Calculated properties

crystal & system & theory & remark & electric quadrupole coupling constant C_Q of the O-17 nucleus [MHz] & asymmetry parameter of the nuclear quadrupole interaction \\
\hline
am-InGaZnO$_{4}$ & O atom (bonded to 1 In, 1 Ga and 2 Zn; 2.98 Å from the defect) at an O vacancy holding one H (charge -1; as H on metal; the missing O was bonded to 1 In and 3 Zn; nearest metals Zn at 1.7 Å, Zn at 1.9 Å, Zn at 2.6 Å, In at 3.1 Å and Ga at 3.3 Å) & DFT-r2SCAN & such values missed their lab check; a learned potential made the glass; metals trap two of the electrons, and in HSE06 such forms are almost never as stable as charge +1 & 2.86 & 0.29 \\